rev-vdW-DF2 gives the Langmuir–Hinshelwood step N2H4* + Br* → NH2NH* + HBr* on the (110) surface of Mo precovered with 5.3 Br per nm² (1.12 nm² surface supercell) (remark: not checked against measurements; the layer rearranges into a higher form than its reference, and a lower one may exist) a ΔE_rxn (species adsorbed separately) of 1.04 eV. PBE0-D3(BJ) gives the gas-phase reaction Ir(thd)(chd) → Ir(thd) + chd (chd: 1,3-cyclohexadiene, thd: 2,2,6,6-tetramethyl-3,5-heptanedionato) (remark: not checked against measurements) an enthalpy of bond dissociation at 298 K of 414.8 kJ/mol and a reaction entropy ΔSr (298 K, 1 bar) of 197 J/(mol K). r2SCAN+rVV10 gives wurtzite AlN doped with 66.7% Ga on the cation sites (fully relaxed Ga32Al16N48 supercell, one special quasi-random structure) a volumetric mass density of 5.248 g/cm³, an effective polar phonon frequency perpendicular to c of 595 1/cm and an effective frequency of polar phonons polarized along c of 564 1/cm. r2SCAN ΔSCF on r2SCAN+rVV10 geometries predicts that a Pt atom (in C3H9Pt; bonded to 3 C, and to 2 Si and Ti of the surface) of reacted Pt(MeCp)Me3 (split into C3H9Pt (on Si and Ti) and C6H7 (on Ti)) on clean C54 TiSi2(001) surface (coverage = 0.64/nm2) (remark: not checked against measurements; the thin slab distorts; the surface is metastable, as it has a lower form; other products may be lower; less sure for a transition metal in a compound) has a core-level Pt 4f7/2 binding-energy shift (relative to Pt bonded to 8 C in gaseous Pt(MeCp)Me3, after adding the adsorbate-free surface's work function) of -2.15 eV, an initial-state part of the Pt 4f7/2 shift (relative to Pt bonded to 8 C in gaseous Pt(MeCp)Me3, after adding the adsorbate-free surface's work function) of 0.53 eV and a final-state (screening) part of the Pt 4f7/2 shift (relative to Pt bonded to 8 C in gaseous Pt(MeCp)Me3, after adding the adsorbate-free surface's work function) of -2.68 eV. HSE gives an oxygen divacancy in α-quartz GeO2 (P3121) (charge +1, spin 1/2, about C1 symmetry, nucleus: Ge with 4 O at 1.70 to 1.92 Å, part of the defect, 4.74 Å from the atom with the most spin) (remark: this charge is never the stable one; the isotropic part lacks core polarization) a ⁷³Ge A-tensor principal component with the smallest absolute value of -0.02 MHz, a principal HFCC A(⁷³Ge), intermediate in magnitude of 0.05 MHz and a ⁷³Ge principal hyperfine coupling constant (largest in magnitude) of 0.05 MHz. rev-vdW-DF2 gives solid Ta(C5Me5)(CH2tBu)2(NtBu) (CH2tBu has SMILES CC(C)(C)[CH2-]) (molecular solid crystallizing in P21/c, primitive cell containing 4 formula units) a mass per unit volume of 1.475 g/cm³ and a lattice constant along the unique axis of 16.088 angstrom. r2SCAN+rVV10 predicts that atomic Cl adsorbed on TiN(111), with a full layer of O in the places of the next N (coverage 1.08 per nm²) (remark: an idealized termination; a bond of the surface opens) has an adsorption-induced deformation energy of the surface of 1.65 eV, an interaction energy between the deformed adsorbate and the deformed surface of -5.18 eV, an E_ads,nl (nonlocal dispersion part of the adsorption energy) of 0.00 eV, a zero-point vibrational energy difference upon adsorption of 0.03 eV and a maximum harmonic frequency of the adsorbate of 498 1/cm. r²SCAN predicts that an O atom (bonded to 1 In, 1 Ga and 1 Zn; 3.18 Å from the defect) at an O vacancy (charge +2; the missing O was bonded to 3 In and 1 Zn; nearest metals In at 2.2 Å, In at 2.3 Å, In at 2.6 Å, Zn at 2.7 Å and Ga at 3.1 Å) in amorphous InGaZnO4 (cooled at 3 K/ps) (remark: not checked against measurements; a learned potential made the glass; without the cell's charged background, about 0.2 eV higher per unit of positive charge; with the core hole its sign may differ) has an O 1s binding energy shift in the initial-state approximation, relative to the O mean in the pristine film of -0.14 eV and an initial-state contribution to the O 1s binding energy shift, referenced to the same atom with no defect present of 0.01 eV. r2SCAN+rVV10 predicts that the reaction Si-O + H2O → Si-OH + H-O of one molecule with one Si-O bond in porous OSG low-k dielectric (SiCOH) with Si:CH3 = 3:2 (represented by Si27C18O45H54) (pre-reactive complex, one typical scissile bond (1.63 Å), attack at Si bearing 3 O and 1 C, leaving-group O attached to 2 Si, angle at O of 134°) (remark: the glass is a bond-switching model) has a Si(attacked)–O(leaving) distance of 1.63 angstrom, a distance between the attacked Si and the O of the molecule of 4.25 angstrom, a distance between the O of the molecule and the transferred H of 0.97 angstrom and a d(O_leaving–H_transferred) of 5.10 angstrom. ωB97M-V without VV10//ωB97X-D3(BJ) predicts that gaseous C2F5I (name: pentafluoroiodoethane) has a dipole moment of 1.10 D. ωB97M-V//ωB97X-D3(BJ) predicts that the gas-phase insertion SiH(N(CH3)2)3 + SiH2 → CH3N(CH3)Si(N(CH3)2)(SiH3)N(CH3)CH3 has an Eckart tunneling correction factor for the highest transition state at 100 °C of 1, an Eckart tunneling correction factor for the highest transition state at 200 °C of 1, an Eckart tunneling correction factor for the highest transition state at 300 °C of 1 and an Eckart tunneling correction factor for the highest transition state at 400 °C of 1. HSE06 on r2SCAN geometries gives an O atom (bonded to 2 Ga at 1.77 to 1.80 Å) in amorphous Ga2O3 (defect-free, quenched sample 1) (remark: such values missed their lab check; a learned potential made the glass) a ¹⁷O QCC (C_Q) of -7.59 MHz. ωB97M-V/SMD//B3LYP-D4 gives the aqueous cleavage of the B-N bond of B(OH)2-NHB(NH2)2 (a cluster model of boron nitride) by OH⁻ (3 further explicit waters, etchant at 1 mol/L, associative path) (remark: this method missed its lab check) a ΔG of the reactant complex vs. separated reactants (25 °C) of 3.0 kJ/mol, an activation free energy ΔG‡ from the isolated reactants to TS1 at 25 °C (H transfer with formation of the B-O bond) of 62.3 kJ/mol, a free-energy difference at 25 °C (first intermediate, an adduct, minus separated reactants) of 22.5 kJ/mol, a TS2 free energy referenced to the free reactants (H-transfer step, T = 25 °C) of 40.5 kJ/mol, a Gibbs free energy of the second intermediate (adduct) relative to the separated reactants at 25 °C of 25.4 kJ/mol and a relative Gibbs energy of TS3 (B-N scission, 25 °C, separated reactants = 0) of 35.8 kJ/mol. optB88-vdW//rev-vdW-DF2 gives the reaction CH3CH(CH3)OH* → CH3CH(CH3)O* + H* on Ni(111) (remark: the same calculation in rev-vdW-DF2 missed its lab check) a transition-state energy relative to the adsorbed reactant of 0.89 eV and an ETS − E(gas-phase reactant) of 0.09 eV. detailed balance with unit sticking on optB88-vdW//rev-vdW-DF2 predicts that surface-bound Si(CH3)3(N(C(CH3)(NCH3))(CH3)) on a (0001)-oriented ruthenium substrate (remark: the same calculation in rev-vdW-DF2 missed its lab check on binding energies) has a log10 k_des (s⁻¹) at 200 °C of -0.1, a log10 k_des (s⁻¹) at 300 °C of 3.7 and a log10 k_des (s⁻¹) at 400 °C of 6.4. DD-PBE0 on HSE06 geometries predicts that interstitial titanium in 4H-SiC (4H polytype, charge 0, spin 1, about Cs symmetry, nucleus: Ti with 6 C at 2.13 to 2.36 Å and 6 Si at 2.20 to 2.46 Å, part of the defect and with the most spin) (remark: transition-metal guests' couplings missed their lab check; the ground state is unsure; the orbital term is left out, and may be large) has an anisotropic HFCC b(⁴⁷Ti) in A∥ = A_iso + 2b of -2.86 MHz. r2SCAN on r2SCAN+rVV10 geometries predicts that a surface O atom (bonded to Si, and to Hf of the adsorbate; 0.3 Å below the adsorbate-free surface's top heavy atom) beside the adsorbed product of the step O-HfCl3* + H2Se → O-HfCl2(SeH)* + HCl (earlier: HfCl4 binds at O-H and loses Cl as HCl) on hydroxylated α-cristobalite SiO2(101) (single silanols, 4.9 OH/nm²) (coverage = 0.61/nm2) (remark: the product may have lower forms) has a ground-state Bader charge of O of -1.43 e and a QTAIM charge of O in the presence of the core hole, including the hole's charge of -0.82 e. r2SCAN+rVV10 predicts that the etch step (*Si)2(*SiH)SiH + H2(g) → (*Si)(*SiH)SiH2 + *SiH (H2 breaking the Si-Si back bond) on Si(100)(2×1)-H, one H atop each dimer atom (surface unit cell of 1.18 nm²) (remark: this method missed its lab check on barriers) has an activation energy from the adsorbed state of 2.55 eV, a ΔETS (relative to the separated reactants) of 2.51 eV, an activation barrier in the reverse direction of 1.94 eV and a max_(i<j) (Ej − Ei) along the reaction path of 2.55 eV. ωB97X-D3(BJ) predicts that gaseous Ge(OEt)4⁺ (doublet, cation of: tetraethoxygermane) has a shortest Ge–O bond length (central atom to ligand) of 1.720 angstrom, a largest Ge–O separation between centre and ligand of 1.955 angstrom, a smallest angle between two Ge–O bonds at the same Ge atom of 96 degrees and a largest ∠O–Ge–O of 122 degrees. r2SCAN-D4/SMD//B3LYP-D4 with no outer waters predicts that the aqueous conversion of [TiO(C2H4NO2)(OH)2(H2O)]⁻ (distorted octahedral, singlet, ligand bound by 1 amine N and 1 carboxyl O) to [TiO(C2H4NO2)(OH)2]⁻ (square pyramidal, singlet, ligand bound by 1 amine N and 1 carboxyl O) (balanced by liquid water; ligand, in any protonation state: glycinate) (remark: not checked against measurements) has a ΔG° at 25 °C of -5.3 kJ/mol. rev-vdW-DF2 gives an ordered monolayer of the silanetriol C18H40O3Si (O-H* + R-Si(OH)3 → O-Si(OH)2R* + H2O, R = octadecyl) on hydroxylated α-Al2O3(0001), with 15.3 bridging OH per nm² (3.41 molecules per nm², 2 per cell) (remark: this kind of calculation missed its lab check; the silanes aren't cross-linked) an adlayer thickness from the outermost atom of the uncoated surface to that of the adsorbates, disregarding hydrogen of 17.2 angstrom. ωB97M(2)//PBE0-D3(BJ) gives the gas-phase reaction InMe2Br → InMeBr + Me (remark: not checked against measurements) an enthalpy of bond dissociation at 298 K of 265.1 kJ/mol. scalar-relativistic r2SCAN predicts that a neutral Mo atom interacting with a neutral Lu atom in vacuum (screened-to-unscreened ratio of the internuclear potential, for the lowest state found) (remark: not checked against measurements) has a φ(r = 0.8 Å) of 0.0109, a φ(r = 0.9 Å) of 0.00728, a φ(r = 1 Å) of 0.00484, a φ(r = 1.1 Å) of 0.00323, a φ(r = 1.2 Å) of 0.00216 and a φ(r = 1.3 Å) of 0.00144. r²SCAN gives a silver atom occupying a hafnium lattice site in monoclinic HfO2 (net charge -3 e) (remark: such values missed their lab check, which had only other elements; the frozen core may make Hf's shifts 10 to 20% too large) an initial-state chemical shift of the hafnium 4f binding energy for one atom 3.9 Å from the centre of the defect, referenced to the perfect lattice of -0.85 eV. r2SCAN+rVV10 gives isolated Pd atom on a suspended pristine 1T-TiS2 monolayer (adsorbed state, relaxed) (remark: this method missed its lab check) a distance of the atom from the monolayer mid-plane of 2.07 angstrom. HSE predicts that interstitial H in amorphous In-Zn oxide (In:Zn = 1:3) (mean over 12 sites with 2 Zn around the site) (remark: a learned potential made the glass; probably too shallow; leaves out levels buried in the valence band; some of its traps are shallow in r2SCAN, and may ionise in a larger cell) has an occupied H single-particle level referenced to the conduction band edge, charge -1 of -1.54 eV. HISS predicts that a silicon dangling bond back-bonded to three carbon atoms near the interface of SiO2 with the (11-20) face of 4H-SiC (0.8 Å into the 4H-SiC from interface 2, total charge 0, reaction: Si-H → bare Si + H in a nearby bond) (remark: one path at one site in one model; the bonds that change differ from those named; an end point may not be fully relaxed; a higher saddle may be missing; more than one step, with one saddle converged; the path dips below its end; the same calculation in HSE06 missed its lab check) has an energy of the transition state relative to the final state of 1.35 eV. CCSD(T)//ωB97X-D3(BJ) gives the gas-phase dissociative ionization e⁻ + Si(nPr)F2 → SiF2⁺ + nPr + 2 e⁻ (remark: not checked against measurements) a reaction threshold energy from thermochemistry at 0 K of 12.38 eV. B2GP-PLYP-D3(BJ)//ωB97X-D3(BJ) gives electron-impact dissociative attachment of WF2Cl gas forming WFCl and F⁻ (remark: not checked against measurements; a ground state's spin is unsure) a reaction threshold energy from thermochemistry at 0 K of 2.11 eV. scalar-relativistic MP2 predicts that an isolated pair of neutral Cl and Mn atoms (lowest electronic state found, relative to the separate atoms) (remark: not checked against measurements) has an interaction potential at an internuclear distance of 1.1 Å of 41.21 eV, an interaction potential at an internuclear distance of 1.2 Å of 26.50 eV, an interaction potential at an internuclear distance of 1.3 Å of 16.18 eV, an interaction potential at an internuclear distance of 1.4 Å of 9.234 eV, an interaction potential at an internuclear distance of 1.8 Å of -1.581 eV and an interaction potential at an internuclear distance of 2 Å of -3.264 eV. LAK ΔSCF on r2SCAN geometries gives an O atom (of a hydroxyl; neighbours Ga at 1.93 Å (which has 4 O), Zn at 2.12 Å (4 O), Zn at 2.37 Å (3 O); H at 0.979 Å; 0.98 Å from the defect) at interstitial H (charge -1; as a hydroxyl; nearest metals Zn at 2.3 Å, Zn at 2.4 Å, Ga at 2.5 Å, Zn at 2.5 Å and Zn at 2.6 Å) in amorphous Ga-Zn oxide (Ga:Zn = 1:5) (remark: a learned potential made the glass; it may ionize in a larger cell; metals trap two of the electrons, and in HSE06 such forms are almost never as stable as charge +1; includes a lasting rearrangement of the glass; without the cell's charged background, about 0.2 eV higher per unit of positive charge) an O 1s BE shift vs. mean O BE of the defect-free film of 1.49 eV. HSE06 ΔSCF predicts that an O atom (bonded to 3 La at 2.28 to 2.31 Å; 5.7 Å into the amorphous La2O3 from the interface) in a stack of amorphous La2O3 film on amorphous SiO2 (remark: atoms' shifts narrowly missed their lab check; one small model of the interface) has an O 1s core-level shift with respect to the mean binding energy in the a-La2O3 interior of -0.37 eV.